[r2SCAN-L] hexagonal MoTaS4 (P-6m2), -1% uniaxial strain along [0001]: density of electronic states g(E) within roughly 0.2 eV on either side of the Fermi level = 0.413 states/eV per atom